Q: What does MACE-MPA-0 (machine-learned potential) give for CuCNO (space group R3m)?
A: The lowest zone-centre optic mode frequency (negative when imaginary) is -149.5 cm⁻¹.

Q: What does PBE+D3(BJ) give for WMoS4 (space group P-6m2) (+2.4% uniaxial strain along [11-20])?
A: The lowest zone-centre optic mode frequency (negative when imaginary) is 31.64 cm⁻¹, the direction-averaged optical dielectric constant is 12.32 and the directionally averaged long-wavelength refractive index is 3.510.

Task: estimate the PBEsol result for ZnSc₂O₄ spinel.
Answer: lowest zone-centre optic mode frequency (negative when imaginary) 109.1 cm⁻¹

Task: estimate the rev-vdW-DF2 result for rock salt tin monoselenide (biaxially strained by -0.75% in the (001) plane).
Answer: lowest zone-centre optic mode frequency (negative when imaginary) 21.73 cm⁻¹